DFT results

With r2SCAN+rVV10, we obtain for La/Nb co-substituted Pca2₁ HfO2 (La on 6.25% of cation sites, Nb on 6.25% of cation sites) ((001) thin film under 0% epitaxial strain, equal biaxial, one Hf28La2Nb2O64 SQS supercell, single-domain, Cartesian 1 along the longest lattice vector of the polar cell, 3 along +P with fluorite as the zero of polarization) (remark: not checked against measurements) an elastic constant C11 of 365 GPa, an elastic constant C22 of 398 GPa, an elastic constant C33 of 379 GPa, an elastic constant C23 of 134 GPa, an elastic constant C13 of 110 GPa and an elastic constant C12 of 146 GPa.